Computed values

monoclinic NbSi8Ti2Zr (Cm, monoclinic)
functional: r2SCAN+rVV10
remark: doubtful: it includes the strain energy of another functional's geometry
ΔH_mix relative to TiNbSi4 (Amm2) and TiZrSi4 (Amm2): 4.834 meV per atom